Within an independent-particle absorption spectrum (r2SCAN, shifted to G0W0's gap), Zn3Ta2O8 [C2/c, #15] (gap: G0W0, wavelength: 589, thickness: 500) is found to have a theoretical height of the onset of absorption above the band gap of 0.21 eV, a refractive index at 589 nm of 1.98 and a birefringence at 589 nm of 0.026.

Sr2SbCl [I41/amd, #141] was studied in an independent-particle absorption spectrum (r2SCAN, shifted to G0W0's gap), where its theoretical height of the onset of absorption above the band gap equals 0.02 eV, its birefringence at 589 nm equals 0.403 and its refractive index at 589 nm equals 2.69.

Within an independent-particle absorption spectrum (r2SCAN, shifted to HSE06's gap), InSe3 [P1, #1] is found to have a theoretical height of the onset of absorption above the band gap of 0.27 eV, a birefringence at 589 nm of 0.701 and a refractive index at 589 nm of 3.41.

AsTeSe2 [P1] (gap: HSE06, wavelength: 589, thickness: 500) was studied in an independent-particle absorption spectrum (r2SCAN, shifted to HSE06's gap), where its theoretical height of the onset of absorption above the band gap equals 0.55 eV, its refractive index at 589 nm equals 3.30 and its birefringence at 589 nm equals 1.013.

Ba5Nb4O15 [P-3m1] (gap: own, wavelength: 589, thickness: 500) was studied in DFT-r2SCAN, where its theoretical height of the onset of absorption above the band gap equals 0.39 eV, its theoretical Kane energy of the transition across the least direct gap equals 0.02 eV, its refractive index at 589 nm equals 2.20 and its birefringence at 589 nm equals 0.109.

BiAl(BO3)2 [C2] (gap: HSE06, wavelength: 589, thickness: 500) was studied in an independent-particle absorption spectrum (r2SCAN, shifted to HSE06's gap), where its theoretical height of the onset of absorption above the band gap equals 0.30 eV, its refractive index at 589 nm equals 1.71 and its birefringence at 589 nm equals 0.103.

As measured, BPO4 (I-4) has a refractive index of 1.597 (high-cristobalite type, at 589 nm, mean index) and a size of the birefringence of 0.0052 (at 1014 nm). cristobalite-like BPO4 (gap: HSE06, wavelength: 589, thickness: 500) was studied in an independent-particle absorption spectrum (r2SCAN, shifted to HSE06's gap), where its theoretical height of the onset of absorption above the band gap equals 0.98 eV, its refractive index at 589 nm equals 1.59 and its birefringence at 589 nm equals 0.013.

tetragonal Sr2MgWO6 (gap: HSE06, wavelength: 589, thickness: 500) was studied in an independent-particle absorption spectrum (r2SCAN, shifted to HSE06's gap), where its theoretical height of the onset of absorption above the band gap equals 0.23 eV, its refractive index at 589 nm equals 2.10 and its birefringence at 589 nm equals 0.007.

ordered LaI1.5Cl1.5 [P-6, #174] (gap: HSE06, wavelength: 589, thickness: 500) was studied in an independent-particle absorption spectrum (r2SCAN, shifted to HSE06's gap), where its theoretical height of the onset of absorption above the band gap equals 0.05 eV, its refractive index at 589 nm equals 2.18 and its birefringence at 589 nm equals 0.027.

Fe9O10 [P-1, #2] was studied in r2SCAN+U, where its theoretical height of the onset of absorption above the band gap equals 0.13 eV, its birefringence at 589 nm equals 0.599 and its refractive index at 589 nm equals 2.23.

Within an independent-particle absorption spectrum (r2SCAN, shifted to HSE06's gap), Ba(N3)2 [P21/m, #11] is found to have a theoretical height of the onset of absorption above the band gap of 0.35 eV, a birefringence at 589 nm of 0.566 and a refractive index at 589 nm of 1.90.

Experimentally, Zr3N4 (phase not stated) has a refractive index of 3.2. orthorhombic Zr3N4 was studied in an independent-particle absorption spectrum (r2SCAN, shifted to HSE06's gap), where its theoretical height of the onset of absorption above the band gap equals 0.20 eV, its birefringence at 589 nm equals 0.250 and its refractive index at 589 nm equals 3.29.

LiBiSiO4 [Pnma, #62] was studied in an independent-particle absorption spectrum (r2SCAN, shifted to HSE06's gap), where its theoretical height of the onset of absorption above the band gap equals 0.44 eV, its birefringence at 589 nm equals 0.056 and its refractive index at 589 nm equals 2.00.

SrScSi4N7 [P63mc, #186] (gap: HSE06, wavelength: 589, thickness: 500) was studied in an independent-particle absorption spectrum (r2SCAN, shifted to HSE06's gap), where its theoretical height of the onset of absorption above the band gap equals 0.24 eV, its refractive index at 589 nm equals 2.19 and its birefringence at 589 nm equals 0.010.

K2V3O8 [P4bm, #100] (gap: own, wavelength: 589, thickness: 100) was studied in r2SCAN+U, where its theoretical height of the onset of absorption above the band gap equals 0.10 eV, its theoretical Kane energy of the transition across the least direct gap equals 0.00 eV, its refractive index at 589 nm equals 2.02 and its birefringence at 589 nm equals 0.098.

As measured, LiInSe2 (Pna21) has a refractive index of 2.4118 (single crystal, at 600 nm, least principal value, as-grown crystal, n_X). Within an independent-particle absorption spectrum (r2SCAN, shifted to HSE06's gap), chalcopyrite LiInSe2 [I-42d] is found to have a theoretical height of the onset of absorption above the band gap of 0.06 eV, a birefringence at 589 nm of 0.001 and a refractive index at 589 nm of 2.50.